{"formula": "natrochalcite-type NaCo2Mo2O10H3", "xc": "r2SCAN+U", "hole effective mass along [010] [m₀]": 4.0, "hole effective mass along the a axis [m₀]": 4.5}